DFT results

Q: What does GFN1-xTB (tight binding) give for hexagonal GeC in P6_3/mmc, hexagonal (initially NiAs-type)?
A: The density of states within about 0.2 eV of the Fermi energy is 0.302 states/eV per atom, the mean magnitude of the group velocity on the Fermi surface is 4.859 10⁵ m/s and the relative total energy (P63/mmc phase taken as zero) is 957.2 meV atom⁻¹.

Task: estimate the DFT (LDA) result for InBNP in P3m1.
Answer: density of states within about 0.2 eV of the Fermi energy 0.205 states/eV per atom and mean magnitude of the group velocity on the Fermi surface 10.29 10⁵ m/s

Q: What does DFT-PBE give for rhombohedral La2NP in R-3m, rhombohedral ((0001)-plane biaxial strain: +1%) (remark: doubtful)?
A: The density of states within about 0.2 eV of the Fermi energy is 0.088 states/eV per atom.

Task: estimate the DFT-PBEsol result for Lu4RuAuAg2 in R-3m.
Answer: density of states within about 0.2 eV of the Fermi energy 0.540 states/eV per atom